Calculated properties

SmCuSn in P63/mmc | r2SCAN | nearest neighbours (Cu–Sn): 2.60 Å | nearest neighbours (Sm–Cu): 3.25 Å
Zn2Ti3O8 in R-3m, rhombohedral | r2SCAN | nearest neighbours (Ti–O): 1.93 Å | nearest neighbours (Zn–O): 1.94 Å
SrAg6In6 in Immm, orthorhombic | r2SCAN | nearest neighbours (Ag–Ag): 2.87 Å | nearest neighbours (Ag–In): 2.89 Å | nearest neighbours (In–In): 2.97 Å | nearest neighbours (Sr–In): 3.40 Å
LaCu2Au10 in Fmmm, orthorhombic | r2SCAN | nearest neighbours (Cu–Au): 2.65 Å | nearest neighbours (Au–Au): 2.72 Å | nearest neighbours (La–Au): 3.19 Å
Ba2Ag3ZnIn4 in P-4m2, tetragonal | r2SCAN | nearest neighbours (Ag–In): 2.78 Å | nearest neighbours (Zn–In): 2.78 Å | nearest neighbours (Ba–Ag): 3.68 Å
LiTl2PaS4 in P2/m, monoclinic | r²SCAN+rVV10 | nearest neighbours (Pa–S): 2.54 Å | nearest neighbours (Li–S): 2.62 Å | nearest neighbours (Tl–S): 3.16 Å
CuRuO4 in I41/a, tetragonal | r²SCAN+rVV10 | nearest neighbours (Ru–O): 1.76 Å | nearest neighbours (Cu–O): 1.96 Å
SrCaCuGeSi2 in Fmmm | r2SCAN | nearest neighbours (Cu–Si): 2.30 Å | nearest neighbours (Cu–Ge): 2.35 Å | nearest neighbours (Ca–Ge): 3.25 Å | nearest neighbours (Sr–Cu): 3.26 Å